Crystal & System & Method & Remark & Result \\
\hline
H_i near the Al₂O₃/4H-SiC(0001) interface & 3.7 Å into the amorphous Al2O3 from interface 1, the Si face, (0001), of 4H-SiC against Al2O3, bonded to 1 O at charge +1, bonded to 2 Al at charge -1 & HSE06 & one site in one model; its depth differs with its charge; this method missed its lab check & transition level above valence band of 4H-SiC (+1/-1) 2.25 eV; transition level below conduction band of 4H-SiC (+1/-1) 0.88 eV; transition level above valence band of amorphous Al2O3 (+1/-1) 4.21 eV; transition level below conduction band of amorphous Al2O3 (+1/-1) 1.23 eV \\
fragmentation of Ru(101̄1)-bound SiN(C(CH₃)(NCH₃))(CH₃) into adsorbed atomic silicon and adsorbed N,N'-dimethylacetamidinate (Me-amd) & Me-amd: N,N'-dimethylacetamidinate & r2SCAN+rVV10//rev-vdW-DF2 & not checked against measurements & reaction energy (each species adsorbed separately) -0.43 eV \\
SiH₃CH₂CH₂SiH₂⁺ formation from gas-phase (CH₂SiH₃)₂ (e⁻ + (CH₂SiH₃)₂ → SiH₃CH₂CH₂SiH₂⁺ + H + 2e⁻) & parent molecule: 1,4-disilabutane & ωB97M-V//ωB97X-D3(BJ) & not checked against measurements & thermochemical threshold energy at 0 K 10.08 eV \\
Rh_2 supported on Si(100)(2×1)-H, two H per dimer (one on each dimer atom) & energetically lowest form found, including reactive binding to the surface & HSE06+D3(BJ)//r2SCAN+rVV10 & the same calculation in r2SCAN+rVV10 missed its lab check; an atom lies within the surface; it reacts with the surface, and a lower structure may well be missing & binding energy per atom against isolated adatoms (positive if bound) 0.29 eV; binding energy per atom against free atoms (positive if bound) 4.71 eV \\
amorphous InGaZnO₄ (quenching rate = 3 K/ps) with one O atom replaced by N & O site with d(O–Zn) = 1.99 Å and d(O–In) = 2.03, 2.05 Å in the defect-free cell & r²SCAN & a learned potential made the glass; not checked against measurements, and a related check on crystals missed; one site in one model & reaction energy of filling the O vacancy (negative if favourable) (from ½N2, charge 0 when empty and -1 when filled, Fermi level at the conduction band minimum) 1.15 eV; reaction energy of filling the O vacancy (negative if favourable) (from ½N2, charge +2 when empty and -1 when filled, Fermi level at the conduction band minimum) 0.72 eV \\
sapphire (Al₂O₃) & C_O defect, charge -1, C2 symmetry, local vibrational mode: the 2nd highest of 2 & r²SCAN & may lie within the host's longitudinal optical band & share of the mode's kinetic energy (on the defect's C) 0.59; share of the mode's kinetic energy (on an Al 1.88 Å from the defect's C, the higher in share of 2 such) 0.05; share of the mode's kinetic energy (on an Al 1.88 Å from the defect's C, the lower in share of 2 such) 0.05; angle of the motion from the c axis (for the defect's C) 90 degrees \\
(110)/(114)[11̄0] asymmetric tilt CSL boundary (Σ = 3) in B1-phase ZrN & - & RPBE & not checked against measurements; the cut leaves faces that lie above the crystal's plain ones & work of separation 3.29 J/m² \\
P–S pair (neutral atoms, isolated) & ΔE = E_pair − ΣE_atom, lowest electronic state identified & scalar-relativistic LDA & not checked against measurements & interaction energy (0.4 Å apart) 1151.2 eV; interaction energy (0.45 Å apart) 834.6 eV; interaction energy (0.5 Å apart) 615.9 eV; interaction energy (0.6 Å apart) 356.8 eV; interaction energy (0.7 Å apart) 222.4 eV; interaction energy (0.8 Å apart) 146.2 eV \\
reactant complex of the gas-phase reaction Ru(chd)(CO)2 + Si(OH)(NH2)3 → RuH(OSi(NH2)3)(chd)(CO)2 & singlet; second reactant: a molecular model of a silanol on nitride; surface modeled: silicon nitride; chd: 1,3-cyclohexadiene & PW6B95-D3(BJ)//ωB97X-D3(BJ) & not checked against measurements & enthalpy at 298 K relative to the separated reactants -100.8 kJ/mol \\
the reaction CH3CH(C)NCHCNCCH* → CH3CH(C)NCHCNC* + CH* on Ni(111) & - & optB88-vdW//rev-vdW-DF2 & not checked against measurements & reaction energy (each species adsorbed separately) -0.17 eV \\
an isolated pair of neutral Ca and Ru atoms & lowest electronic state found, classical scattering by the repulsive part of the potential, by centre-of-mass energy & scalar-relativistic LDA & not checked against measurements & momentum-transfer cross section (at 100 eV) 3.68 Å²; momentum-transfer cross section (at 300 eV) 2.37 Å²; momentum-transfer cross section (at 1000 eV) 1.31 Å²; momentum-transfer cross section (at 3000 eV) 0.652 Å² \\
a-InGaO (In:Ga = 1:5) & H atom (neighbours Ga at 1.58 Å (which has 3 O), In at 2.10 Å (5 O); nearest O at 2.61 and 2.84 Å) at an O vacancy holding one H (charge 0; as H on metal; the missing O was bonded to 1 In and 2 Ga; nearest metals Ga at 1.8 Å, Ga at 2.0 Å, In at 2.1 Å, Ga at 3.6 Å and Ga at 3.6 Å) & HSE06 on r2SCAN geometries & not checked against measurements; a learned potential made the glass; it may ionize in a larger cell; this form is never the stable one in HSE06 & isotropic ¹H hyperfine coupling 64.5 MHz; principal ¹H hyperfine value (smallest in size) 57.9 MHz; principal ¹H hyperfine value (middle in size) 59.9 MHz; principal ¹H hyperfine value (largest in size) 75.8 MHz \\
gaseous NiCp2 & name: bis(cyclopentadienyl)nickel & ωB97M-V//ωB97X-D3(BJ) & - & change in the anion's energy on relaxing from the neutral's geometry (the anion is rearranged) -0.45 eV \\
rhombohedral LaAlO₃ & N_O-Va_O complex, most stable configuration on the diffusion path & r²SCAN & rough, as the host's stress is far from linear; a rival form or path lies close; not checked against measurements & relaxation volume (charge +1, Fermi level at the valence band top) 1.6 Å³; relaxation volume (charge +1, Fermi level at the conduction band bottom) 0.6 Å³ \\
bare TiN(100) against amorphous SiO₂ terminated by 4.1 OH per nm² & initial uptake of MoOCl4 after the inhibitor acetylacetone (enol) (100 Pa; a full layer wherever it stays), partial pressure of the precursor: 10 Pa & transition-state theory on optB88-vdW//r2SCAN+rVV10 (no better than guessing on published processes) & r2SCAN+rVV10 missed its lab check on sticking probabilities; first steps on ideal surfaces, not a film's selectivity; one patch of a glass that a learned potential made; the slab has a lower form; this approach missed its lab check on selectivity; uptake on TiN(100) may be too high & log10 of the uptake rate on TiN(100) over that on SiO2 (250 °C) 1.1; log10 of the uptake rate on TiN(100) over that on SiO2 (400 °C) 1.9 \\
the transition state of the gas-phase oxidative addition MoCp(CO)(NO) + H2O → MoHCp(OH)(CO)(NO) & singlet path & ωB97X-D3(BJ) & - & magnitude of the imaginary frequency 1267 cm-1; C-H distance (additional bond between the two reactants) 1.68 Å; C-H Mayer bond order (additional bond between the two reactants) 0.23; total Hirshfeld charge on the first reactant's atoms 0.14 e \\